Computed values

| compound | space group | case | functional | remark | workfunction [eV] |
|---|---|---|---|---|---|
| Nb2Se | P4/nmm | sheet, 1L nanosheet | DFT (LDA) | - | 4.22 |
| Be2Zr | P6/mmm | (10-11) surface plane, 9.2 Å thick layer | HISS | doubtful: the cells may differ in a second way, such as a distortion that only some of them made, so their differences needn't come from the stated change | 3.59 |